Calculated properties

crystal, method, nearest-neighbor Ag distance at the lowest-energy site [Å], "adatom z coordinate at its ground-state site, with the clean surface's topmost atom at z = 0 [Å]", q_Bader at the most stable adsorption site [e], "absolute value of the Hirshfeld-projected spin moment on the adatom, most stable site [Bohr magnetons]", "hcp versus fcc hollow energy difference, hcp minus fcc [eV]"
"Ag adatom on Ag(111), ε_biax = −1.5%", r²SCAN+rVV10, 2.71, 2.11, 0.03, 0.00, 0.004